Simulation summary

Calculations on the reaction B-N + NH3 → B-NH2 + H-N of one molecule with one B-N bond in non-crystalline SiBCN with 8 atom % H (represented by Si<sub>28</sub>B<sub>24</sub>N<sub>54</sub>C<sub>8</sub>H<sub>10</sub>) (at one 1.58 Å bond picked as typical, with the attacked B bonded to 3 N, and the leaving N to 3 B and 1 Si at angles of 103°, 106° and 136° to the bond) with r²SCAN on r²SCAN+rVV10 geometries (remark: not checked against measurements; the glass is a bond-switching model; other bonds change too; this glass's gap and easiest reactions may be those of defects) yield an energy of the molecule beside the bond before it reacts (relative to the free gas and the empty glass) of -0.01 eV. With r²SCAN+rVV10, we obtain for the reaction Si-N + CH3OH → Si-OCH3 + H-N of one molecule with one Si-N bond in a-SiN:H ([H] = 20 at.%, cell composition Si<sub>44</sub>N<sub>62</sub>H<sub>26</sub>) (at one 1.79 Å bond picked for a low transition state, with the attacked Si bonded to 1 H and 3 N, and the leaving N to 1 H and 2 Si at angles of 119° and 126° to the bond) (remark: not checked against measurements; the glass is a bond-switching model; includes a lasting rearrangement of the glass) an energy of the molecule beside the bond before it reacts (relative to the free gas and the empty glass) of -0.30 eV. With r²SCAN on r²SCAN+rVV10 geometries, we obtain for the reaction Si-O + HBr → Si-Br + H-O of one molecule with one Si-O bond in OSG network (SiCOH) of composition Si<sub>27</sub>C<sub>18</sub>O<sub>45</sub>H<sub>54</sub> with 1.5 silicon atoms per CH3 group (at one 1.62 Å bond picked as typical, with the attacked Si bonded to 3 O and 1 C, and the leaving O to 2 Si at an angle of 150° to the bond) (remark: not checked against measurements; the glass is a bond-switching model) an energy of the molecule beside the bond before it reacts (relative to the free gas and the empty glass) of 0.02 eV. With rev-vdW-DF2 on r²SCAN+rVV10 geometries, we obtain for the reaction Si-C + NH3 → Si-NH2 + H-C of one molecule with one Si-C bond in hydrogenated amorphous silicon carbide (SiC:H) with 42% H (modelled as Si40C44H60) (at one 1.91 Å bond picked as typical, with the attacked Si bonded to 4 C, and the leaving C to 1 H and 3 Si at angles of 107°, 111° and 115° to the bond) (remark: not checked against measurements; the glass is a bond-switching model) an energy of the molecule beside the bond before it reacts (relative to the free gas and the empty glass) of 1.98 eV. Calculations on the reaction P-O + HCl → P-Cl + H-O of one molecule with one P-O bond in amorphous phosphosilicate with a 1:8 phosphorus-to-silicon atom ratio (represented by Si<sub>32</sub>P<sub>4</sub>O<sub>74</sub>) (at one 1.57 Å bond picked as typical, with the attacked P bonded to 4 O, and the leaving O to 1 P and 1 Si at an angle of 134° to the bond) with r²SCAN on r²SCAN+rVV10 geometries (remark: not checked against measurements; the glass is a bond-switching model) yield an energy of the molecule beside the bond before it reacts (relative to the free gas and the empty glass) of -0.17 eV. With rev-vdW-DF2 on r²SCAN+rVV10 geometries, we obtain for the reaction Si-CH3 + H2O → Si-OH + CH4 of one molecule with one Si-CH3 bond in Si<sub>22</sub>C<sub>22</sub>O<sub>33</sub>H<sub>66</sub> supercell representing low-k OSG (SiCOH) with one terminal methyl per Si (at one 1.84 Å bond picked as typical, with the attacked Si bonded to 3 O and 1 C, and the leaving C to 3 H and 1 Si at angles of 111°, 111° and 111° to the bond) (remark: not checked against measurements; the glass is a bond-switching model) an energy of the molecule beside the bond before it reacts (relative to the free gas and the empty glass) of -0.52 eV. Calculations on the reaction Si-N + H2 → Si-H + H-N of one molecule with one Si-N bond in amorphous phase of Si<sub>3</sub>N<sub>4</sub> (at one 1.66 Å bond picked for a low transition state and for a low product, with the attacked Si bonded to 4 N, and the leaving N to 2 Si at an angle of 113° to the bond) with r²SCAN on r²SCAN+rVV10 geometries (remark: not checked against measurements; a learned potential made the glass) yield an energy of the molecule beside the bond before it reacts (relative to the free gas and the empty glass) of 1.73 eV. Calculations on the reaction Si-N + CH3OH → Si-OCH3 + H-N of one molecule with one Si-N bond in a-SiCN:H (39 at.% H, Si<sub>36</sub>N<sub>22</sub>C<sub>28</sub>H<sub>54</sub>) (at one 1.77 Å bond picked for a low transition state, with the attacked Si bonded to 2 N and 2 C, and the leaving N to 1 H and 2 Si at angles of 116° and 118° to the bond) with PBE0-D3(BJ) on r²SCAN+rVV10 geometries (remark: not checked against measurements; the glass is a bond-switching model) yield an energy of the molecule beside the bond before it reacts (relative to the free gas and the empty glass) of -0.56 eV. With PBE0-D3(BJ) on r²SCAN+rVV10 geometries, we obtain for the reaction Mg-O + H2O → Mg-OH + H-O of one molecule with one Mg-O bond in amorphous phase of MgAl<sub>2</sub>O<sub>4</sub> (at one 2.05 Å bond picked as typical, with the attacked Mg bonded to 5 O, and the leaving O to 3 Al and 1 Mg at angles of 96°, 111° and 114° to the bond) (remark: not checked against measurements; a learned potential made the glass; other bonds change too; the search is unsure in glasses with a metal) an energy of the molecule beside the bond before it reacts (relative to the free gas and the empty glass) of 0.68 eV. With PBE0-D3(BJ) on r²SCAN+rVV10 geometries, we obtain for the reaction Si-OH + NH3 → Si-NH2 + H2O of one molecule with one Si-OH bond in amorphous SiO2 with one OH group to six Si (modelled as Si36O75H6) (at one 1.61 Å bond picked as typical, with the attacked Si bonded to 4 O, and the leaving O to 1 H and 1 Si at an angle of 125° to the bond) (remark: not checked against measurements; the glass is a bond-switching model) an energy of the molecule beside the bond before it reacts (relative to the free gas and the empty glass) of -0.11 eV. With PBE0-D3(BJ) on r²SCAN+rVV10 geometries, we obtain for the reaction Si-Si + HF → Si-F + H-Si of one molecule with one Si-Si bond in silicon-rich amorphous SiN:H containing 13 at.% hydrogen (modeled as Si<sub>52</sub>N<sub>56</sub>H<sub>16</sub>) (at one 2.41 Å bond picked as typical, with the attacked Si bonded to 1 H, 2 N and 1 Si, and the leaving Si to 3 N and 1 Si at angles of 107°, 110° and 111° to the bond) (remark: not checked against measurements; the glass is a bond-switching model) an energy of the molecule beside the bond before it reacts (relative to the free gas and the empty glass) of 0.00 eV. With rev-vdW-DF2 on r²SCAN+rVV10 geometries, we obtain for the reaction Si-O + H2O → Si-OH + H-O of one molecule with one Si-O bond in amorphous SiOCN with 11% H (modelled as Si40O40N18C10H14) (at one 1.66 Å bond picked as typical, with the attacked Si bonded to 2 O, 1 N and 1 C, and the leaving O to 2 Si at an angle of 120° to the bond) (remark: not checked against measurements; the glass is a bond-switching model) an energy of the molecule beside the bond before it reacts (relative to the free gas and the empty glass) of -0.38 eV. With r²SCAN on r²SCAN+rVV10 geometries, we obtain for the reaction Si-O + H2O → Si-OH + H-O of one molecule with one Si-O bond in SiO<sub>2</sub> (amorphous, ordinary density, from bond switching) (at one 1.62 Å bond picked as typical, with the attacked Si bonded to 4 O, and the leaving O to 2 Si at an angle of 157° to the bond) (remark: not checked against measurements; the glass is a bond-switching model) an energy of the molecule beside the bond before it reacts (relative to the free gas and the empty glass) of -0.21 eV. Calculations on the reaction Na-O + H2O → Na-OH + H-O of one molecule with one Na-O bond in amorphous Na2Si2O5 (at one 2.2 Å bond picked as typical, with the attacked Na bonded to 6 O, and the leaving O to 1 Si and 3 Na at angles of 93°, 103° and 124° to the bond) with r²SCAN on r²SCAN+rVV10 geometries (remark: not checked against measurements; a learned potential made the glass; other bonds change too; the search is unsure in glasses with a metal) yield an energy of the molecule beside the bond before it reacts (relative to the free gas and the empty glass) of -0.70 eV. Calculations on the reaction Si-Si + H2O → Si-OH + H-Si of one molecule with one Si-Si bond in hydrogenated amorphous silicon (a-Si:H) containing 10% hydrogen (H<sub>12</sub>Si<sub>108</sub> supercell) (at one 2.37 Å bond picked as typical, with the attacked Si bonded to 4 Si, and the leaving Si to 4 Si at angles of 90°, 96° and 116° to the bond) with PBE0-D3(BJ) on r²SCAN+rVV10 geometries (remark: not checked against measurements; a learned potential made the glass; some cells of the glass have a lower form) yield an energy of the molecule beside the bond before it reacts (relative to the free gas and the empty glass) of 1.31 eV. Calculations on the reaction Ta-O + NH3 → Ta-NH2 + H-O of one molecule with one Ta-O bond in amorphous Ta2O5 (at one 1.92 Å bond picked for a low product, with the attacked Ta bonded to 5 O, and the leaving O to 2 Ta at an angle of 153° to the bond) with rev-vdW-DF2 on r²SCAN+rVV10 geometries (remark: not checked against measurements; a learned potential made the glass; the search is unsure in glasses with a metal) yield an energy of the molecule beside the bond before it reacts (relative to the free gas and the empty glass) of -0.58 eV.